crystal, system, theory, remark, nearest-neighbour Ti-N distance of the antisite atom [Å], nearest-neighbour Ti-Si distance of the antisite atom [Å], shortest Ti-Ti bond length at the antisite atom [Å], "Bader atomic charge, Ti antisite atom [e]", Ti antisite Hirshfeld magnetic moment [Bohr magnetons], Voronoi volume of the Ti antisite [Å3]
Ti substituting for Si at the metastable form of the coincidence interface of C54 TiSi2(001) with N-terminated wurtzite AlN(000-1), "most stable site, one antisite atom per 0.79 nm², matched at 4:9 surface cells, rotated by 0.1°, AlN strained by 2.5% and 1.9%, with a the shortest axis and c the longest", DFT-r2SCAN, "an idealized interface, with no sites tried inside the AlN; the clean interface may be only metastable", 2.03, 2.47, 2.72, 1.19, 0.48, 16.6